DFT results

When gaseous AlCl2(dmp)⁻ (doublet, anion of: dichloro(3-dimethylaminopropyl)aluminium) is calculated with ωB97X-D3(BJ) (remark: the ion is at best metastable), the angle between the Al–C and Al–N bonds is 78 degrees, the angle between two Al–Cl bonds is 102 degrees, the smallest Cl–Al–N bond angle is 85 degrees and the widest Cl–Al–N angle is 173 degrees.